First-principles data

dissociation of adsorbed Mo(NO) into Mo* and NO* on Mo(321) / harmonic transition-state theory on RPBE//rev-vdW-DF2 / log10 of the site-normalized backward rate constant in s⁻¹ at unit coverages, 300 °C: 9.1
the reaction Al(CH3)2F* → Al(CH3)2* + F* on Ru(0001) / harmonic transition-state theory on optB88-vdW//rev-vdW-DF2 (remark: the same calculation in rev-vdW-DF2 missed its lab check on barriers; only an estimate, as no saddle converged; a reactant or product has no intact minimum) / log10 of the site-normalized backward rate constant in s⁻¹ at unit coverages, 300 °C: 12.1